First-principles data

crystal; space group; functional; remark; net magnetic moment [μB per atom]
LiFeCr2O8; P-4; r2SCAN+U; -; 0.00
CoAl3O6; R3; r2SCAN+U; -; 0.00
ErFe3(BO3)4; R32; DFT-PBE; 4f moments left out; 0.00
Fr5Co2O7; Fmmm; r2SCAN+U; -; 0.00
ZrCuGe2; P4/nmm; DFT-r2SCAN; -; 0.00
LiCaFe4As4; P4/mmm; DFT-r2SCAN; -; 0.00
Sc4Pt7Al6; Im-3m; DFT-PBE; -; 0.00
PdPt3S4; Cmmm; HSEsol; -; 0.00
NaLuF4; I41/a; DFT-PBE; -; 0.00
PdAuHg; P4mm; DFT-r2SCAN; -; 0.00
LiBaScSe3; C2/m; vdW-DF3-opt2; -; 0.00
Co7Pt; Fmm2; DFT-r2SCAN; -; 1.65
Y2HfOs6; R-3m; DFT-PBE; -; 0.00
La2SnCl2; R-3m; r2SCAN+rVV10; -; 0.00
Cu2S; P-1; DFT-r2SCAN; -; 0.00
Bi4MnSe7; C2/m; r2SCAN+rVV10; -; 0.00
Cd3TeSe2I4; Pm; DFT-HSE06; -; 0.00
NaMn2O4; Pm; r2SCAN+U; -; 0.00
Cs3LiVS5; C2/m; DFT-PBE; -; 0.00
HfZrO; P3m1; DFT-r2SCAN; -; 0.00
Ti2AsTe2; R-3m; r2SCAN+rVV10; -; 0.00
TiTe3; P21/m; rev-vdW-DF2; -; 0.00
LuOCl; Pmmn; HSE06+D3; -; 0.00
Nb6AlSn; Pm-3; DFT-r2SCAN; -; 0.16
Mo3S7I4; R3; DFT-r2SCAN; -; 0.00
Li5Fe3N4; I-42m; DFT-r2SCAN; -; 0.25
LiScBr4; P2/m; r2SCAN+rVV10; -; 0.00
MnHF; Pmn21; DFT-r2SCAN; -; 0.00
K2S; P63/mmc; DFT-r2SCAN; -; 0.00
Na2CoO3; Cmcm; DFT-HSE06; -; 0.00
NaMn2CrO6; C2/c; r2SCAN+U; the magnetic order is undecided; 0.90
Mn2FeAsO6; R3; PBE0; -; 0.50